First-principles data

1. gas-phase DEA channel Pt(C₂H₄)(CO)₂ + e⁻ → Pt(CO)₂⁻ + C₂H₄: CCSD(T)//ωB97X-D3(BJ) (remark: not checked against measurements) thermochemical threshold energy at 0 K 0.16 eV
2. amorphous InGaZnO4 of low density (4.75 g/cm³), O atom (neighbours Ga at 1.87 Å (which has 5 O), Ga at 1.87 Å (4 O), Ga at 1.96 Å (5 O)), defect-free, quenched sample 7, 1 eV broadening, energy scale calibrated to ZnO's measured peak: r2SCAN with half a core hole (remark: not checked against measurements; a learned potential made the glass) peak cross-section of the O K-edge absorption (1st of 2 peaks) 1.30 Mb, peak cross-section of the O K-edge absorption (2nd of 2 peaks) 1.27 Mb
3. C [Fd-3m], Pd on C's site, charge -1, spin 3/2, about Td symmetry, nucleus: C with 3 C at 1.49 Å and 1 Pd at 1.87 Å, 1.87 Å from the atom with the most spin, mean of 4 alike: r2SCAN on HSE06 geometries net spin on the atom (in its Voronoi cell) 0.332 electrons
4. 3C-gallium(III) phosphide, Hg replacing Ga (Hg_Ga), charge 0, spin 1/2, about Cs symmetry, nucleus: Ga with 4 P at 2.34 to 2.37 Å, 2.34 Å from the atom with the most spin, mean of 2 alike: r2SCAN on HSE06 geometries (remark: probably depends on the cell's size; sensitive to the k-mesh) net spin on the atom (in its Voronoi cell) 0.003 electrons
5. amorphous In-Zn-O with In:Zn = 2:1, O atom (bonded to 3 In and 1 Zn; 3.42 Å from the defect) at interstitial H (charge +1; as a hydroxyl; nearest metals Zn at 2.5 Å, In at 2.6 Å, In at 2.7 Å, In at 3.1 Å and Zn at 3.1 Å): r2SCAN meta-GGA (remark: not checked against measurements; a learned potential made the glass; includes a lasting rearrangement of the glass; without the cell's charged background, about 0.2 eV higher per unit of positive charge; with the core hole its sign may differ) initial-state O 1s binding-energy shift (relative to its element's mean in the defect-free film) 0.55 eV, initial-state O 1s binding-energy shift (relative to the same atom without the defect) 0.68 eV
6. α-cristobalite SiO₂(101) surface with 4.9 single silanol groups per nm², band of the Si-O stretch of OH bonded to Si (mixed with the bend of OH bonded to Si; motion of the slab's own bonds; the lower in wavenumber of 2 such; one mode per cell) at the reacting site after the step Hf-O-H* + ZrCl4 → Hf-O-ZrCl3* + HCl (earlier: HfCl4 binds at O-H and loses Cl as HCl, then H2O replaces the grafted group's Cl with OH, releasing HCl (three times)), computational cell 1.6 nm² in area: DFT (PBEsol) (remark: not checked against measurements; the product may have lower forms) infrared intensity (per cell, field normal to the surface) 64 km/mol
7. polar orthorhombic (Pca21) Hf0.5Zr0.5O2 with Al on 6.25% of the cation sites and F on 3.12% of the anion sites, stress-free, one quasi-random Hf15Zr15Al2O62F2 cell: HSE06 hybrid DFT (remark: not checked against measurements) mean optical permittivity 4.41
8. HCOOH* → CHOH* + O* on Mo(321) precovered with 3.0 (CH₃)₃CN/nm², slab area 1.67 × 10⁻¹⁴ cm² per cell: rev-vdW-DF2 (remark: this method missed its lab check on clean surfaces' barriers; the layer has a lower arrangement that the search missed; counts from the reactant's rearranged layer; the search may have missed a lower arrangement of the layer; the clean surface's cell may differ in width) energy of the transition state less that on the clean surface, both relative to the gas 0.28 eV
9. H added to a regular Si-Si bond near the interface of SiO₂ on unstrained Si₀.₂₅Ge₀.₇₅(001), d_int = 0.7 Å (in Si₀.₂₅Ge₀.₇₅, from interface #2): r2SCAN meta-GGA (remark: one site in one model; the passivant doesn't stay bonded at the defect; the defect moves or rebonds away from this site; its rebonding leaves an atom further out short of a bond; not checked against measurements) binding energy (positive if bound) relative to a free H atom (Fermi level at mid-gap of Si0.25Ge0.75) 1.41 eV, binding energy (positive if bound) relative to a free H atom (Fermi level at the CBM of Si0.25Ge0.75) 1.65 eV
10. 4H-silicon carbide, Be–Mg complex (Be_Si–Mg_Si), 4H polytype, charge -2, on the Si site with 4 C at 1.88 to 1.89 Å, atom: Be with 4 C at 1.77 to 2.11 Å, part of the defect: r2SCAN meta-GGA (remark: the ground state's spin is unsure) Bader charge of Be (ground state) 1.63 e
11. bare β-Si3N4(0001), surface Si atom (bonded to 3 N, and to F of the adsorbate; 0.4 Å below the adsorbate-free surface's top heavy atom) beside intact adsorbed octafluorocyclobutane, coverage 0.67 per nm²: r2SCAN on r2SCAN+rVV10 geometries (remark: the surface is metastable, as it has a lower form; at best metastable, as a reacted form is lower) Bader charge of Si (ground state) 3.02 e, Bader charge of Si (with the core hole, counting its charge) 2.91 e
12. amorphous HfO2 with 6.7 F per nm², Cl atom (bonded to 2 F, and to O of the surface) of intact adsorbed ClF3, coverage 0.84 per nm²: r2SCAN on r2SCAN+rVV10 geometries (remark: one small patch, and a learned potential made the glass; the surface is metastable, as it has a lower form; partly dissociated, with a bond stretched by over 18%; at best metastable, as a reacted form is lower) Bader charge of Cl (ground state) 1.21 e
13. diamond-cubic germanium [Fd-3m], B–Bi complex (B_Ge–Bi_Ge), most favourable atomic arrangement for each defect charge: DD-r2SCAN lowest principal value of the elastic dipole (positive if it expands the crystal) (charge 0) -3.2 eV, middle principal value of the elastic dipole (positive if it expands the crystal) (charge 0) -3.2 eV, highest principal value of the elastic dipole (positive if it expands the crystal) (charge 0) -1.1 eV
14. clean Al(111), ordered monolayer of the carboxylic acid C5H10O2 (R-COOH → RCOO* + ½ H2, R = butyl), 4.15 molecules/nm², 2 per cell: r2SCAN+rVV10 on rev-vdW-DF2 geometries (remark: not checked against measurements) work function of the uncoated surface 4.15 eV
15. glassy GeSe, reaction Ge-Se + H2O → Ge-OH + H-Se of one molecule with one Ge-Se bond, site selected for a low-lying product state, Ge–Se distance 2.4 Å, first shell of 4 Se for the attacked Ge and 2 Ge for the leaving Se, Ge–Se–Ge = 94°: rev-vdW-DF2 on r2SCAN+rVV10 geometries (remark: not checked against measurements; a learned potential made the glass) energy of the molecule beside the bond before it reacts (relative to the free gas and the empty glass) -0.17 eV
16. unfunctionalized (10-10) face of ZnO in the wurtzite structure, surface Zn atom (bonded to 3 O, and to F of the adsorbate; level with the adsorbate-free surface's top heavy atom) beside reacted ClF3 (split into ClF2 (on O and Zn) and F (on Zn)), surface coverage 0.75 nm⁻²: HSE06 ΔSCF on r2SCAN+rVV10 geometries (remark: its lab check passed, but had no case like this; its calibration, in a metal, may not carry over; other products may be lower) core-level Zn 2p3/2 binding energy (from the vacuum level of the adsorbate-free surface, calibrated to one measured line) 1026.35 eV